Computed values

With TASK, we obtain for a Ga vacancy near the interface of SiO2 on polar Al0.25Ga0.75N (1.2 Å into the Al0.25Ga0.75N from interface 2, the N face, (000-1), of Al0.25Ga0.75N against SiO2, at a site bonded to 4 N) (remark: one site in one model; a metastable level in HSE06; the defect moves or rebonds away from this site; the same calculation in HSE06 missed its lab check) a trap energy E_T − E_V for the -1/-2 transition, with respect to the Al0.25Ga0.75N valence band of 1.43 eV.

With PBEsol ΔSCF on r²SCAN+rVV10 geometries, we obtain for an In atom (in C2H6InO; bonded to O and C, and to 2 O of the surface) of the adsorbed product of the step O-InEt2* + H2O → O-InEt(OH)* + C2H6 (earlier: InEt3 binds at O-H and loses Et as C2H6) on ZnO(0001) (wurtzite, hydroxylated, 5.6 bridging OH/nm²) (coverage 0.92 per nm²) (remark: its lab check passed, but had no case like this; the slab has an unscreened polarization field; the slab's own field lowers the top's lines by roughly 0.2 eV against the substrate's; its calibration, in a metal, may not carry over; the product may have lower forms) an In 3d5/2 core-level binding energy (CLBE, from the surface's pre-adsorption vacuum level, aligned to one measured peak) of 447.71 eV.

Calculations on C in bcc W at the Σ = 3 symmetric tilt boundary, GB plane (112), rotation axis [1-10] (one solute atom per 0.74 nm²) with r²SCAN (remark: only its sign was checked against measurements) yield a Rice-Wang change in work of separation per solute atom, solute at its most stable site on either fracture surface (negative if embrittling) of -0.39 eV and a ΔW_sep (solute at its lowest-energy fracture-surface site) of -0.08 J m-2.

With r²SCAN, we obtain for a Ga atom (bonded to 5 O; 3.33 Å from the defect) at an O vacancy (charge 0; the missing O was bonded to 3 Ga; nearest metals Ga at 1.4 Å, Ga at 1.7 Å, Ga at 2.5 Å, Ga at 3.3 Å and Ga at 3.4 Å) in amorphous Ga2O3 (remark: not checked against measurements; a learned potential made the glass; with the core hole its sign may differ) an initial-state ΔBE(Ga 1s) vs. the Ga mean in the defect-free film of 0.06 eV and a change in the atom's initial-state Ga 1s binding energy on introducing the defect of -0.02 eV.

Calculations on cleavage through a sheet of Pt on Mo sites in the (100) plane of Mo (Im-3m) (2.52 Pt per nm² or 1 per 4 primitive cells of the plane, neutral cell, cut between atomic planes 1.58 Å apart) with r²SCAN (remark: r2SCAN probably overstates the clean faces' magnetism) yield an unrelaxed separation energy at an opening displacement of 0.25 Å of 0.352 J m-2, an unrelaxed separation energy at an opening displacement of 0.45 Å of 0.970 J m-2, an unrelaxed separation energy at an opening displacement of 0.65 Å of 1.705 J m-2, an unrelaxed separation energy at an opening displacement of 0.9 Å of 2.632 J m-2, an unrelaxed separation energy at an opening displacement of 1.4 Å of 4.190 J m-2 and an unrelaxed separation energy at an opening displacement of 2.2 Å of 5.624 J m-2.

With r²SCAN with HSE06 band edges, we obtain for lead replacing zirconium (Pb_Zr) in zircon (ZrSiO4) (remark: may be too deep; a charge may not be stable; such peaks were too low in GaN) a photoluminescence peak energy for radiative recombination of a valence-band hole with the defect in charge state -1 of 2.50 eV.

Calculations on the reaction Al(CH3)2Cl* → Al(CH3)2* + Cl* on Al/Ni-terminated NiAl(110) precovered with 3.7 (Cp) per nm² (1.64 nm² cell) with RPBE//rev-vdW-DF2 (remark: only an estimate, as no saddle converged; it binds differently on the clean surface; the clean surface's cell may differ in width) yield a TS energy shift, covered minus clean surface, gas-referenced of 0.72 eV.

Calculations on a single iridium adatom on the fluorine-terminated (111) surface of silicon (one fluorine atom per top-layer atom) with rev-vdW-DF2 (remark: the same calculation in r2SCAN+rVV10 missed its lab check on barriers; it lies within the top layers, so is no ordinary adatom; the saddle lies beneath the surface; an idealized termination) yield a lowest hopping diffusion barrier of 0.467 eV.

Calculations on an oxygen interstitial defect paired with an aluminum vacancy (O_i–V_Al) in Al3Ir (#194) (vacancy on the 4f Al site) with PBEsol + defect scattering theory (remark: not checked against measurements; the lattice has imaginary phonons in one or more functionals; may not be converged with the cell's size; a host atom left its site as it relaxed) yield a direction-averaged residual resistivity per atomic percent in the dilute limit of 54.5 μΩ cm per at.%.

With rev-vdW-DF2//r²SCAN+rVV10, we obtain for BCl3 on fluorinated α-Al2O3(0001), terminal F density 5.1 nm⁻², bridging F density 5.1 nm⁻² (coverage 0.73 per nm², intact) (remark: not checked against measurements; at best metastable, as a reacted form is lower in r2SCAN+rVV10) a binding energy to the surface (negative if bound) of -0.33 eV.

With harmonic transition-state theory on r²SCAN+rVV10//rev-vdW-DF2, we obtain for the reaction Al(EtCp)(CH3)2* → Al(EtCp)(CH3)* + CH3* on Al-terminated Ni2Al3(10-11) (remark: the same calculation in rev-vdW-DF2 missed its lab check on barriers; the saddle has no imaginary mode on a rigid slab; the saddle is mainly another motion than the bond's breaking; further bonds break past the saddle) a log10 of the reactive uptake coefficient per gas-surface collision at T = 300 °C of 0.0.

With r²SCAN+rVV10, we obtain for the etch step (*Ge)(*Si)(*SiH)GeF + HF(g) → (*Ge)(*SiH)GeF2 + *SiH (HF breaking the Ge-Si back bond) on hydrogen-passivated Si0.5Ge0.5(100)-2×1 surface with a single H bonded to every dimer atom (at the Ge that starts bonded to F at 1.77, Si at 2.40, Si at 2.46 and Ge at 2.44 Å, whose 2.40 Å bond breaks, 1.22 nm² cell) (remark: its k-points omit Γ, so the gap may be too wide; one random arrangement of the alloy) an energy of the highest occupied state of the initial slab, referenced to vacuum of -5.38 eV and a lowest unoccupied level of the slab relative to the vacuum level before reaction of -3.73 eV.

With PBEsol ΔSCF on r²SCAN geometries, we obtain for germanium replacing silicon paired with a fluorine interstitial defect (Ge_Si–F_i) in 4H-silicon carbide (4H polytype, charge -1, on the Si site with 4 C at 1.88 to 1.89 Å, atom: Ge with 4 C at 1.96 to 1.98 Å, part of the defect) (remark: such values missed their lab check) a Ge 2p core-level shift with respect to Ge_Si in the 0 charge state of -0.42 eV.

Calculations on platinum replacing aluminum (Pt_Al) in wurtzite aluminum nitride (#186) (net spin 1 μB at charge -2 and 0 μB at charge -3) with HSE yield a charge-state transition level (2−/3−) referenced to the VBM of 4.28 eV and a charge-state transition level (2−/3−) under the CBM of 1.31 eV.

With r²SCAN-D4//ωB97X-D3(BJ), we obtain for dissociative electron attachment to gas-phase SeH(NiPr2) forming NiPr2⁻ and SeH (remark: not checked against measurements) a thermochemical onset at 0 K of 1.06 eV.

Calculations on a parallel GaSe homobilayer undergoing a sliding-induced stacking transition from AbbA BccB to AbbA CaaC (under a vertical pressure of 8 GPa, sites lettered from the bottom, anions in capitals) with optB86b-vdW (remark: not checked against measurements; sensitive to the choice of valence shells) yield an interlayer sliding barrier of 84.74 meV per unit cell, an interlayer sliding barrier per unit area of 6.873 meV Å⁻² and a critical shear stress for interlayer sliding of 1577 MPa.

Calculations on Sr on Zr's site next to a vacancy of O in monoclinic ZrO2 (P21/c) (charge -1, spin 1/2, on the O site with 3 Zr at a mean 2.09 Å, about C1 symmetry, nucleus: Zr with 7 O at 2.04 to 2.29 Å, 3.53 Å from the atom with the most spin) with HSE yield a spin density integrated over the atom's Voronoi cell of 0.006 electrons, an atomic s spin population ρ_s (PAW sphere) of 0.002 electrons and an atomic d spin population ρ_d (PAW sphere) of 0.003 electrons.

Calculations on an H atom (of a hydroxyl; nearest O at 0.973 and 2.04 Å; its O has Zn at 2.03 Å (which has 4 O), Ga at 2.09 Å (5 O), Zn at 2.09 Å (4 O)) at interstitial H (charge +1; as a hydroxyl; nearest metals Ga at 2.3 Å, Zn at 2.5 Å, Zn at 2.5 Å, Ga at 2.9 Å and Ga at 3.1 Å) in amorphous Ga-Zn-O with Ga:Zn = 2:1 with HSE06 on r²SCAN geometries (remark: such values missed their lab check, which had only other elements; a learned potential made the glass) yield a ²H C_Q of 0.278 MHz and an EFG asymmetry parameter η of 0.03.

With G₀W₀@r²SCAN + r²SCAN relaxation energies, we obtain for interstitial B in InAl3P4 (P-43m) (an ordered alloy) (remark: a lower state may be missing; the host's gap may be too narrow; not converged with the cell's size; not checked against measurements) a charge-state transition level (+/0) referenced to the VBM of 1.94 eV and a charge-state transition level (0/−) referenced to the VBM of 2.08 eV.

Calculations on a Zn atom (bonded to 4 O; 2.46 Å from the defect) at an O vacancy (charge 0; the missing O was bonded to 1 Ga and 3 Zn; nearest metals Zn at 1.4 Å, Ga at 1.7 Å, Zn at 2.5 Å, Zn at 2.7 Å and Zn at 2.8 Å) in amorphous Ga-Zn oxide (Ga:Zn = 1:2) with LAK on r²SCAN geometries (remark: such values missed their lab check; a learned potential made the glass) yield a C_Q (e²qQ/h) of ⁶⁷Zn of 39.4 MHz.

Calculations on the etch step (*N)2(*NH)SiCl + HF(g) → (*N)2(*NH)SiF + HCl(g) (HF replacing Cl) on β-Si3N4(0001) slab capped with 6.0 NH2/nm² and 6.0 NH/nm² (1.50 nm² cell) with rev-vdW-DF2//r²SCAN+rVV10 (remark: r2SCAN+rVV10 missed its lab check on barriers) yield a forward barrier from the adsorbed state of 1.63 eV.

With optB88-vdW//rev-vdW-DF2, we obtain for an adlayer of NH2 on the Al-terminated (110) surface of D0₂₃-type ZrAl3 (1.47 nm² cell) (remark: not checked against measurements; the surface itself rearranges; at best metastable in rev-vdW-DF2; lies above a mixture of thinner and denser layers in rev-vdW-DF2; may be far too high, as forms that rebuild the surface were set aside) an E_f per adsorbate at 15.0 nm⁻² (average, referenced to NH3(g) and H2(g)) of -0.48 eV.

Calculations on the reaction 5 TaF5(g) + 10.16 SiHCl3(g) + 11.97 H2(g) → Ta5Si3(s) + 60/17 SiF4(g) + 3.627 SiHF3(g) + 518/17 HCl(g) with CCSD(T) with measured sublimation enthalpies and rev-vdW-DF2's formation energy of the solid yield a reaction enthalpy ΔH at T = 298 K of 10.06 eV.

Calculations on the protolytic elimination of HCl from MoCl4F + HF to form MoCl3F2 in the gas phase with ωB97M-V//ωB97X-D3(BJ) (remark: this method missed its lab check on activation energies) yield a H(TS) − H(separated reactants) at 298 K on the doublet (S = 1/2) surface of 8.4 kJ/mol.

Calculations on an F atom (bonded to 2 In of the surface) of reacted ClF3 (split into Cl (on As and In), F (on Ga), F (on In) and F (on Ga and In)) on clean (110) surface of In0.5Ga0.5As (coverage 0.69 per nm²) with r²SCAN ΔSCF on r²SCAN+rVV10 geometries (remark: not checked against measurements; the alloy is an ordered stand-in; other products may be lower) yield an E_B(F 1s) minus mean E_B of the 3 F bonded to Cl in gaseous ClF3 of -4.16 eV, an initial-state contribution to the F 1s core-level shift relative to F bonded to Cl in gaseous ClF3, a mean over 3 such atoms of -2.12 eV and a CLS_FS of F 1s with respect to F bonded to Cl in gaseous ClF3, a mean over 3 such atoms of -2.04 eV.

With RPBE//rev-vdW-DF2, we obtain for CH3C(CH)CH2(ads) → CH3C(CH)CH(ads) + H(ads) on Al/Cu-terminated θ-CuAl2(101) (remark: the surface itself rearranges) an E_TS − E_IS, with the adsorbed reactant as initial state of 1.33 eV.

Calculations on an B atom dissolved interstitially in amorphous Ta2N (relaxed from the largest voids, mean over sites) with PBEsol on r²SCAN geometries (remark: the same calculation in r2SCAN missed its lab check; a learned potential made the glass; some hops end in hardly any well; an estimate, as the glass settled further at some sites; single hops understate the barrier to diffusion) yield a solution energy at the transition state of the lowest-barrier hop (bulk B reference) of 0.77 eV.

Calculations on carbon replacing phosphorus paired with antisite phosphorus on the indium sublattice (C_P–P_In) in ZB indium(III) phosphide (charge 0, spin 1/2, about Cs symmetry, nucleus: In with 4 P at 2.56 to 2.58 Å, 2.58 Å from the atom with the most spin) with HSE (remark: the isotropic part lacks core polarization) yield a ¹¹⁵In HFC tensor principal value closest to zero of 217 MHz, an A(¹¹⁵In) principal value (second largest in magnitude) of 223 MHz and a largest-magnitude principal value of the ¹¹⁵In hyperfine tensor of 260 MHz.

With harmonic transition-state theory on rev-vdW-DF2, we obtain for the decomposition of AlCl3* to AlCl2* + Cl* over aluminum-terminated Al3Ta(110) with preadsorbed iodine (5.7 atoms/nm²) (1.4 nm² cell) (remark: this method missed its lab check on clean surfaces' barriers; any barrier to entering the layer is left out; may be too fast, as any rise to the separated fragments isn't counted) a log10 of the unblocked reaction probability per gas-surface encounter at 300 °C (no blocking by the layer) of -0.4.

With r²SCAN, we obtain for CoAl (Pm-3m) (in shear on (112) along [-1-11], other stresses relaxed) a true stress in shear at 1.4% strain of 1.66 GPa, a true stress in shear at 3.5% strain of 3.85 GPa, a true stress in shear at 7% strain of 6.87 GPa, a true stress in shear at 10.5% strain of 9.28 GPa, a true stress in shear at 14% strain of 11.2 GPa and a true stress in shear at 17.5% strain of 12.6 GPa.

With HSE, we obtain for C on P's site in Ga3AlP4 (P-43m) (an ordered alloy, with the pure elements as reservoirs) (remark: not checked against measurements) a defect formation energy with E_F halfway between the VBM and CBM of 2.34 eV, a stable charge state q at midgap E_F of -1 e and a formation energy E_f of the defect with charge -1 for a Fermi level at the top of the valence band of 3.48 eV.

With r²SCAN, we obtain for an O atom (bonded to 4 Zn; 2.99 Å from the defect) at interstitial H (charge -1; as a hydroxyl; nearest metals Zn at 2.3 Å, Zn at 2.5 Å, Zn at 2.5 Å, Zn at 2.6 Å and Zn at 2.9 Å) in In-Ga-Zn oxide (amorphous, 1:1:4 metal atomic ratio) (remark: such values missed their lab check; a learned potential made the glass; metals trap two of the electrons, and in HSE06 such forms are almost never as stable as charge +1; includes a lasting rearrangement of the glass) a ¹⁷O quadrupole coupling C_Q (eQV_zz/h) of -1.22 MHz and an EFG asymmetry parameter η of 0.29.